First-principles data

We ran r2SCAN on 3C-SiC (F-43m) with Mg on 3.12% of the Si sites (1.5×10²¹ cm⁻³) (periodic array of neutral dopants, at the undoped r2SCAN lattice, no spin-orbit coupling) (remark: not checked against measurements; its carriers are neither clearly free nor bound; the valence band edge is ill-defined) and found that its computed average energy of the lowest minority-spin dopant band in the gap above the VB edge is 0.13 eV, its computed bottom of the lowest minority-spin dopant-induced band in the gap, with respect to the VBM is -0.08 eV, its computed top of the lowest minority-spin impurity band in the gap above the valence band edge is 0.60 eV, its occupancy f of the lowest minority-spin impurity band (IB) in the gap is 93 %, its localization on Mg of the lowest minority-spin impurity band in the gap is 6 % and its percentage of the lowest-energy minority-spin dopant-induced gap band residing on atoms next to magnesium is 48 %.
We ran HSE06 on r²SCAN geometries on Cd-doped 3C-SiC (F-43m) with 3.12% of the Si sites substituted (1.5×10²¹ cm⁻³) (periodic array of neutral dopants, at the undoped r2SCAN lattice, no spin-orbit coupling) (remark: not checked against measurements; the valence band edge is ill-defined) and found that its computed average energy of the lowest minority-spin dopant band in the gap above the VB edge is 0.55 eV, its computed bottom of the lowest minority-spin dopant-induced band in the gap, with respect to the VBM is 0.48 eV, its computed top of the lowest minority-spin impurity band in the gap above the valence band edge is 1.17 eV, its occupancy f of the lowest minority-spin impurity band (IB) in the gap is 100 %, its localization on Cd of the lowest minority-spin impurity band in the gap is 22 % and its percentage of the lowest-energy minority-spin dopant-induced gap band residing on atoms next to cadmium is 43 %.